| Formula | Symmetry | System | Theory | Result |
|---|---|---|---|---|
| LiCuGa2Se2S2 | C2 | +2.4% biaxial strain in the (010) plane, other dimensions held | PET-OMat-S+D3(BJ) (machine-learned potential) | energy relative to the unstrained cell 8.845 meV/atom; mean in-plane stress, positive in tension 2.760 GPa |
| BaZnO2 | #152 | [0001] axis strained uniaxially by -1.2% | r2SCAN+SOC | energy relative to the unstrained cell 0.681 meV/atom; uniaxial stress, positive in tension -1.084 GPa |
| MgLa2TiO6 | #12 | +2.4% [001] uniaxial strain, lateral dimensions fixed | DFT-r2SCAN | energy relative to the unstrained cell 7.058 meV/atom; uniaxial stress, positive in tension 7.628 GPa |
| ordered In0.5Al0.5P0.5As0.5 | #160 | ε_biax = +0.5% in the (0001) plane | DFT-r2SCAN | energy relative to the unstrained cell 0.581 meV/atom; mean in-plane stress, positive in tension 0.779 GPa |